PBEsol predicts that Si replacing P (site 1 of 2) in a sheet of AgP2BiS6 (1 of 6 replaced) (remark: doubtful) has a net spin magnetisation per cell of 0.454 μB and a largest atomic spin magnetic moment of 0.031 μB. HSE06@PBE gives a thin (110)-oriented layer of Si2N2O (around 9 Å in thickness) a valence band maximum below the vacuum level of 7.7 eV. HSEsol gives N substituting for O (next to 4 Mg and 2 Zn) in Mg6CrZnO8 [P4/mmm] (1 in 16) a net spin magnetisation per cell of 7 μB and a largest atomic spin magnetic moment of 2.823 μB. PET-OMat-S (machine-learned potential) predicts that Al4Sb2AsP [P-42m] has a formation energy per atom of -0.3 eV atom⁻¹. PBEsol predicts that GdGaO3(0 0 1) [C2/m] (film 17.3 angstroms in thickness) has a net magnetic moment μ of 1.4 μ_B/atom. PBE0 predicts that Si3Ge2C3 [Cmm2] (remark: doubtful: it includes the strain energy of another functional's geometry) has an energy relative to the composition-weighted average of Si5C3 and Ge5C3 in their P-43m forms of 28.01 meV atom⁻¹. PBE+D3(BJ) predicts that a sheet of Mg2ClBr3 [P2/m] (1 layer) has an average distance from each atom to its closest neighbor of 2.605 Å, an out-of-plane distance between the outermost atoms of 3.194 Å, a lattice parameter a of 3.771 Å and a lattice constant b of 13.02 Å. PBE gives ZnTiO3(0 1 0) [Pna2_1] (film 5.1 angstroms in thickness) an average distance from each atom to its closest neighbor of 1.860 Å, a slab thickness between the outermost nuclei of 4.168 Å and a closest atom–atom distance of 1.753 Å. PBEsol predicts that In3NPSb(11-20) [P3m1] (film 4.0 angstroms in thickness) has a valence band maximum below the vacuum level of 5.1 eV. r²SCANh predicts that the (100) surface of HfSi4C5 [I-4] (7.1 Å film) (remark: doubtful: the step to a band edge, which was taken from another method's bands, may not hold here) has an electron affinity (EA) of 4.9 eV. r2SCAN gives B1 MgS(0 0 1) (film 10.4 angstroms in thickness) an electron affinity (EA) of 2.2 eV. r2SCAN gives Lu substituting for Ca in CsCaCl3 [Cmmm] (under -1.5% of biaxial strain in the (110) plane (on the ordered crystal's own axes), 1 in 6) (remark: doubtful: it includes the strain energy of another functional's geometry) a substitution energy E_sub of 2.7 eV. PBEsol predicts that a neutral vacant O site (2-fold site) in MgV2O6 [C2/m] (supercell size: 27 atoms) has a maximum host-atom displacement of 0.326 Å. PBE predicts that a thin (100)-oriented layer of MnP (around 8 Å in thickness) has a net magnetic moment μ of 0.9 μ_B/atom. PBE predicts that WTeMo2O12 [Cm] (remark: doubtful: it includes the strain energy of another functional's geometry) has an energy relative to the composition-weighted average of WMoO6 and TeMoO6 in their Cmm2 forms of -5.788 meV atom⁻¹. LAK predicts that SnPb2SiO8 [P2] (remark: doubtful) has a hole conductivity effective mass (directional harmonic mean) of 3.500 m_0. SevenNet-l3i5 (machine-learned potential) gives Sb substituting for Sn in CaSnF6 [R-3] (1 in 4) a substitution energy E_sub of 1.5 eV. PBEsol+U gives ordered Mg0.5Zn0.5O [P4/mmm] a V/N of 10 Å³/atom. PBE gives Zr replacing Nb in Li2BiNbO6 [R-3] (1 of 4 replaced) a net spin magnetisation per cell of 0.988 μB and a largest atomic spin magnetic moment of 0.061 μB. PBEsol predicts that the (11-20) surface of BaNa2S2 [P-3m1] (9.1 Å film) has a valence band maximum below the vacuum level of 4.4 eV. PBE+D3 gives Ge replacing Ga (site 2 of 4) in Ga7P6As [Cm] (1 of 14 replaced) (remark: doubtful: it includes the strain energy of another functional's geometry) a substitution energy E_sub of 1.5 eV. PBEsol predicts that L12 AgPd3 has an elastic Debye temperature θ_D of 296.0 K. B3LYP gives Hf2O2STe [P2_1] a computed band gap of 3.2 eV. r2SCAN predicts that a free-standing 2D crystal of GeSe has a valence band maximum below the vacuum level of 4.7 eV.